DFT results

Within r2SCAN+rVV10, the reaction SiMe2(tBu)(NMe2) → C8H20NSi* + H* (by C-H scission, with the H going to the surface's N; SiMe2(tBu)(NMe2) = (tert-butyl)(dimethylamino)dimethylsilane) on bare TiN(100) (1.16 nm² cell) is found to have a H-N distance at the transition state (a bond that the reaction forms) of 1.25 Å, a C-H distance at the transition state (a bond that the reaction breaks) of 1.55 Å and a lower bound on the transition state's imaginary frequency of 1196 cm-1.
The reaction O-H* + Hf(NEtMe)4 → O-Hf(NEtMe)3* + HNEtMe (first ligand exchange) on monoclinic HfO2(-111) with hydroxyl coverages of 2.3 OH/nm² (terminal) and 2.3 OH/nm² (bridging) (cell cross-section 1.31 nm² parallel to the surface) was studied in r2SCAN+rVV10, where its H-N distance at the transition state (a bond that the reaction forms) equals 1.45 Å, its Hf-O distance at the transition state (a bond that the reaction forms) equals 2.18 Å, its O-H distance at the transition state (a bond that the reaction breaks) equals 1.09 Å, its Hf-N distance at the transition state (a bond that the reaction breaks) equals 2.26 Å and its lower bound on the transition state's imaginary frequency equals 398 cm-1.
Within r2SCAN+rVV10, the reaction O-Hf(NEtMe)3* + glycol → O-Hf(NEtMe)2(OCH2CH2OH)* + HNEtMe (co-reactant's ligand exchange; following O-H* + Hf(NEtMe)4 → O-Hf(NEtMe)3* + HNEtMe; the grafted Hf is bonded to one O and one OH of the surface) on α-cristobalite SiO2(101) with 4.9 single silanols per nm² (1.63 nm² cell) is found to have a H-N distance at the transition state (a bond that the reaction forms) of 1.55 Å, a Hf-O distance at the transition state (a bond that the reaction forms) of 2.30 Å, a O-H distance at the transition state (a bond that the reaction breaks) of 1.06 Å, a Hf-N distance at the transition state (a bond that the reaction breaks) of 2.29 Å and a lower bound on the transition state's imaginary frequency of 159 cm-1.
Within r2SCAN+rVV10, the reaction N-H* + SiMe3(NMe2) → N-SiMe3* + HNMe2 (first ligand exchange) on Si(100)-(2×1), NH2 + H on every dimer, non-alternating (all NH2 on the same side of the dimer row) (cell cross-section 1.18 nm² parallel to the surface) is found to have a H-N distance at the transition state (a bond that the reaction forms) of 1.08 Å, a Si-N distance at the transition state (a bond that the reaction forms) of 2.42 Å, a N-H distance at the transition state (a bond that the reaction breaks) of 1.64 Å, a Si-N distance at the transition state (a bond that the reaction breaks) of 1.89 Å and a lower bound on the transition state's imaginary frequency of 162 cm-1.
The reaction PH3 → PH2* + H* (with the H going to the surface's N or O, opening one of the surface's Si-N bonds) on amorphous Si2N2O with surface coverages of 1.7 nm⁻² for NH2, 3.4 nm⁻² for OH and 3.4 nm⁻² for NH (cell footprint 1.18 nm²) was studied in r2SCAN+rVV10 (remark: one patch of a glass that a learned potential made; the slab has a lower form), where its H-N distance at the transition state (a bond that the reaction forms) equals 1.03 Å, its P-Si distance at the transition state (a bond that the reaction forms) equals 3.18 Å, its P-H distance at the transition state (a bond that the reaction breaks) equals 2.56 Å, its N-Si distance at the transition state (a bond that the reaction breaks) equals 1.91 Å, its lower bound on the transition state's imaginary frequency equals 137 cm-1 and its zero-point correction to the transition-state energy (relative to the separated reactants) equals 0.11 eV.
Within r2SCAN+rVV10, the reaction C6H4N3* + H2O → benzotriazole + OH* at a full inhibitor layer of benzotriazole (bound by benzotriazole → C6H4N3* + ½ H2; 4.7 per nm²) on bare Cu(111) (1.48 nm² cell) is found to have a H-N distance at the transition state (a bond that the reaction forms) of 1.20 Å, a O-H distance at the transition state (a bond that the reaction breaks) of 1.28 Å, a N-Cu distance at the transition state (a bond that the reaction breaks, shortest of 3) of 1.95 Å, a N-Cu distance at the transition state (a bond that the reaction breaks, longest of 3) of 2.61 Å, a lower bound on the transition state's imaginary frequency of 738 cm-1 and a zero-point correction to the transition-state energy (relative to the separated reactants) of 0.01 eV.
The reaction N-Ta(NtBu)(NEt2)2* + NH3 → N-Ta(NtBu)(NH2)(NEt2)* + HNEt2 (co-reactant's ligand exchange; following N-H* + Ta(NtBu)(NEt2)3 → N-Ta(NtBu)(NEt2)2* + HNEt2; the grafted Ta is bonded to one NH of the surface) on β-Si3N4(0001) with mixed NH2 (6.0 per nm²) and NH (6.0 per nm²) termination (cell cross-section 1.50 nm² parallel to the surface) was studied in r2SCAN+rVV10, where its H-N distance at the transition state (a bond that the reaction forms) equals 1.25 Å, its Ta-N distance at the transition state (a bond that the reaction forms) equals 2.28 Å, its N-H distance at the transition state (a bond that the reaction breaks) equals 1.35 Å, its Ta-N distance at the transition state (a bond that the reaction breaks) equals 2.25 Å and its lower bound on the transition state's imaginary frequency equals 1149 cm-1.
Within r2SCAN+rVV10, the reaction O-H* + O-Hf(NEtMe)3* → (O)2Hf(NEtMe)2* + HNEtMe (later ligand exchange; following O-H* + Hf(NEtMe)4 → O-Hf(NEtMe)3* + HNEtMe; the grafted Hf is bonded to one O and two OH of the surface) on hydroxylated α-Al2O3(0001) with 15.3 bridging OH/nm² (cell cross-section 1.37 nm² parallel to the surface) is found to have a H-N distance at the transition state (a bond that the reaction forms) of 1.46 Å, a O-H distance at the transition state (a bond that the reaction breaks) of 1.11 Å, a Hf-N distance at the transition state (a bond that the reaction breaks) of 2.27 Å and a lower bound on the transition state's imaginary frequency of 236 cm-1.